{"formula": "Li4Mn3O7", "sg": "P-1, No. 2", "xc": "r²SCAN+U", "formation energy from the elements [eV atom⁻¹]": -2.16}
{"formula": "TaF5", "sg": "Pnma, No. 62", "xc": "r²SCAN+rVV10", "electric field gradient (EFG) Vzz at tantalum nuclei [×10²¹ V/m²]": -26.6, "tantalum electric field gradient (EFG) asymmetry parameter": 0.30, "magnitude of e²qQ/h at the Ta site [MHz]": 2041, "Ta NQR frequency ν_NQR (highest line) [MHz]": 433}
{"formula": "Ca10Ge6F", "sg": "I-42m, No. 121", "xc": "r2SCAN meta-GGA", "4s-projected electron count per Ge site in the occupied bands": 1.7, "occupied Ge 4s band center relative to the Fermi level [eV]": -7.55, "4p-projected electron count per Ge site in the occupied bands": 4.1, "occupied Ge 4p band center relative to the Fermi level [eV]": -1.30, "2p-projected electron count per F site in the occupied bands": 5.8, "occupied F 2p band center relative to the Fermi level [eV]": -7.17}
{"formula": "LiPaZrSe4", "sg": "Imma, No. 74", "xc": "r²SCAN+rVV10", "magnitude of the spin contribution to the protactinium magnetic moment in the presence of SOC [μ_B]": 0.89, "magnitude of the spin contribution to the zirconium magnetic moment in the presence of SOC [μ_B]": 0.42, "net spin magnetisation including spin-orbit coupling [μB per formula unit]": 1.88}
{"formula": "Ba2YHfO6", "sg": "Fm-3m, No. 225", "xc": "r2SCAN meta-GGA", "average spin moment ms per O site including the moments it induces [μ_B]": 0.17}
{"formula": "kagome FeSn", "sg": "P6/mmm, No. 191", "xc": "r2SCAN meta-GGA", "distance between nearest iron atoms [Å]": 2.65, "closest Fe–Sn contact distance [Å]": 2.65}
{"formula": "LaSeCl", "sg": "Pnma, No. 62", "xc": "r²SCAN+rVV10", "average Bader volume of La [Å³]": 20.5, "average Bader volume of Se [Å³]": 31.6, "average Bader volume of Cl [Å³]": 23.1}
{"formula": "jarandolite CaB3O4(OH)3", "xc": "r2SCAN meta-GGA", "r2SCAN band gap without spin-orbit coupling [eV]": 6.51}
{"formula": "Ba5Sr", "sg": "Cm", "xc": "r2SCAN meta-GGA", "Drude plasma frequency [eV]": 1.36, "root-mean-square Fermi velocity [×10⁵ m/s]": 3.69, "interconnect figure of merit ρλ [×10⁻¹⁶ Ω m²]": 102, "minimum plasma frequency [eV]": 1.04, "ħω_p (max) [eV]": 1.83, "resistivity–mean free path product along the best axis [×10⁻¹⁶ Ω m²]": 60.6}
{"formula": "InZr4Te8", "sg": "R-3m, No. 166", "xc": "r²SCAN+rVV10", "electric field gradient (EFG) Vzz at indium nuclei [×10²¹ V/m²]": -0.86, "indium electric field gradient (EFG) asymmetry parameter": 0.00, "magnitude of e²qQ/h at the In site [MHz]": 16.0, "In NQR frequency ν_NQR (highest line) [MHz]": 2.66}
{"formula": "Ca2NiPaO6", "sg": "C2/m", "xc": "r²SCAN+U shifted to the HSE06 gap", "calculated absorption onset relative to the band gap [eV]": 0.11, "direct absorption onset at α = 10 μm⁻¹ [eV]": 3.19, "linear absorption coefficient (direct transitions, 589 nm) [per μm]": 0.00, "photovoltaic efficiency limit of a 0.5 μm film from direct optical transitions [%]": 11.7}
{"formula": "La2NiTiO6", "sg": "R-3, No. 148", "xc": "r²SCAN+U", "effective mass of electrons [m₀]": 7.40}
{"formula": "Sr3Al2P4", "sg": "C2/c, No. 15", "xc": "GW (G₀W₀@r²SCAN)", "calculated min. direct gap [eV]": 2.35, "Z factor at the valence band edge": 0.76, "QP renormalization factor Z_CBM": 0.79, "calculated band gap with SOC [eV]": 2.35, "calculated smallest direct gap including spin–orbit coupling (SOC) [eV]": 2.35}
{"formula": "BaMg4Ag4", "sg": "I4/m, No. 87", "xc": "r2SCAN meta-GGA", "Ba 5d contribution to N(EF) in states per eV per Ba atom": 0.84, "Ag 4d contribution to N(EF) in states per eV per Ag atom": 0.026}
{"formula": "Ti2TaMo3", "sg": "Cmmm, No. 65", "xc": "r2SCAN meta-GGA", "Re εr at 633 nm wavelength": -1.9, "imaginary relative permittivity (2nk) at 633 nm": 16}
{"formula": "MnPd6Au", "sg": "P4/mmm, No. 123", "xc": "r2SCAN meta-GGA", "elastic stiffness C11 [GPa]": 208, "elastic stiffness C12 [GPa]": 153, "elastic stiffness C13 [GPa]": 147, "elastic stiffness C33 [GPa]": 210, "elastic stiffness C44 [GPa]": 70.1, "elastic stiffness C66 [GPa]": 81.6}
{"formula": "Li2O2", "sg": "P-62m", "xc": "r2SCAN meta-GGA", "average net Bader charge per Li atom [e]": 0.89, "average net Bader charge per O atom [e]": -0.89}
{"formula": "C5H5N5O", "sg": "P21/c, No. 14", "xc": "r²SCAN+rVV10", "2p-projected electron count per C site in the occupied bands": 2.3, "band center ε_2p − E_VBM of occupied C states [eV]": -5.87, "1s-projected electron count per H site in the occupied bands": 0.5, "band center ε_1s − E_VBM of occupied H states [eV]": -7.24, "2p-projected electron count per O site in the occupied bands": 4.7, "band center ε_2p − E_VBM of occupied O states [eV]": -3.24}
{"formula": "La4Re6O19", "sg": "I23", "xc": "r2SCAN meta-GGA", "La 5d contribution to N(EF) in states per eV per La atom": 0.017, "La 4f contribution to N(EF) in states per eV per La atom": 0.007, "Re 5d contribution to N(EF) in states per eV per Re atom": 0.28, "O 2p contribution to N(EF) in states per eV per O atom": 0.036}
{"formula": "Sc5Ni4Rh", "sg": "P4/mmm, No. 123", "xc": "r2SCAN meta-GGA", "elastic stiffness C11 [GPa]": 194, "elastic stiffness C12 [GPa]": 88.2, "elastic stiffness C13 [GPa]": 87.4, "elastic stiffness C33 [GPa]": 192, "elastic stiffness C44 [GPa]": 52.8, "elastic stiffness C66 [GPa]": 50.6}
{"formula": "C7H8Br2Pd", "sg": "Pnma, No. 62", "xc": "r²SCAN + SOC", "valence-band spin splitting Δv [meV]": 0.00, "VB spin-splitting coefficient α [eV Å]": 0.00, "conduction-band spin splitting Δc [meV]": 0.00, "SOC-induced spin-splitting parameter α (conduction band) [eV Å]": 0.00}
{"formula": "Ca2YNi9", "sg": "R-3m, No. 166", "xc": "r2SCAN meta-GGA", "B0 [GPa]": 125}
{"formula": "C8H5BrO3", "sg": "P21/c, No. 14", "xc": "r²SCAN+rVV10", "4p-projected electron count per Br site in the occupied bands": 5.0, "band center ε_4p − E_VBM of occupied Br states [eV]": -2.04}
{"formula": "Nb3S2", "sg": "I4/mmm, No. 139", "xc": "r²SCAN+rVV10", "remark": "metallic, and in good metals electrons carry most of the heat", "Wiedemann–Franz estimate of the electron thermal conductivity in r2SCAN at 300 K [W/(m·K)]": 23, "ratio of bulk modulus to shear modulus": 1.29, "longitudinal elastic wave velocity (vl) [km s⁻¹]": 5.06, "speed of sound (transverse waves) [km s⁻¹]": 3.12, "Debye velocity [km s⁻¹]": 3.45, "characteristic Debye temperature Θ [K]": 397, "κL,min [W/(m·K)]": 0.94}
{"formula": "ZnMn2Br6", "sg": "C2/c, No. 15", "xc": "r²SCAN+U+rVV10", "formation energy from the elements [eV atom⁻¹]": -1.11}
{"formula": "LaMnInTe3", "sg": "Cmcm, No. 63", "xc": "r²SCAN+rVV10", "average net Bader charge per La atom [e]": 1.71, "average net Bader charge per Mn atom [e]": 0.86, "average net Bader charge per In atom [e]": 0.58, "average net Bader charge per Te atom [e]": -1.05}
{"formula": "Y3IrGe3", "sg": "C2/m, No. 12", "xc": "r2SCAN meta-GGA", "mean imaginary part of the interband dielectric function from 800 to 2500 nm": 27}
{"formula": "MoB2O6", "sg": "C2, No. 5", "xc": "r2SCAN meta-GGA", "VB1–VB2 splitting [eV]": 0.26}
{"formula": "SnSbF5", "sg": "Cc, No. 9", "xc": "r2SCAN meta-GGA", "effective mass of electrons [m₀]": 1.40}
{"formula": "AgPdSbS3", "sg": "P212121", "xc": "r²SCAN shifted to the HSE06 gap", "calculated absorption onset relative to the band gap [eV]": 0.14, "direct absorption onset at α = 10 μm⁻¹ [eV]": 2.00, "linear absorption coefficient (direct transitions, 589 nm) [per μm]": 16, "photovoltaic efficiency limit of a 0.5 μm film from direct optical transitions [%]": 25.8}
{"formula": "Ti2CTe", "sg": "P63/mmc, No. 194", "xc": "r2SCAN meta-GGA", "3d-projected electron count per Ti site in the occupied bands": 2.9, "occupied Ti 3d band center relative to the Fermi level [eV]": -2.60, "2p-projected electron count per C site in the occupied bands": 3.4, "occupied C 2p band center relative to the Fermi level [eV]": -3.43, "5s-projected electron count per Te site in the occupied bands": 1.7, "occupied Te 5s band center relative to the Fermi level [eV]": -12.57}
{"formula": "Ca2RhIrSi2", "sg": "Ibam, No. 72", "xc": "r2SCAN meta-GGA", "volume per atom [Å³ per atom]": 19.6}